| compound | space group | system | theory | remark | density of states within about 0.4 eV of the Fermi level [states/eV per atom] | energy relative to the unstrained cell [meV/atom] |
|---|---|---|---|---|---|---|
| Cu$_{5}$AuAg$_{2}$In$_{6}$Sn$_{2}$ | Fmm2 | +1.2% biaxial strain in the (010) plane | r²SCAN | doubtful | 0.292 | 1.526 |